{"formula": "cubic ZrMgF6", "sg": "Fm-3m", "xc": "DFT-r2SCAN", "net magnetization [μB per atom]": 0.00}
{"formula": "rhombohedral InScAu2O4", "sg": "R-3m", "xc": "r2SCAN+rVV10", "net magnetization [μB per atom]": 0.00}
{"formula": "tetragonal GaHgPt2", "sg": "P4/mmm", "xc": "DFT-r2SCAN", "net magnetization [μB per atom]": 0.00}
{"formula": "orthorhombic CoPa", "sg": "Cmcm", "xc": "r2SCAN+rVV10", "net magnetization [μB per atom]": 0.00}
{"formula": "monoclinic ordered Hf1.5Ti0.5O9As2", "sg": "Cm", "xc": "DFT-r2SCAN", "net magnetization [μB per atom]": 0.00}
{"formula": "Ti2Hg2O", "sg": "P-3m1", "xc": "DFT-r2SCAN", "net magnetization [μB per atom]": 0.00}
{"formula": "RbAg2NbS4", "sg": "I-42m", "xc": "DFT-HSE06", "net magnetization [μB per atom]": 0.00}
{"formula": "cubic SnGa3Co4", "sg": "Im-3m", "xc": "r2SCAN+rVV10", "remark": "the magnetic order is undecided", "net magnetization [μB per atom]": 0.32}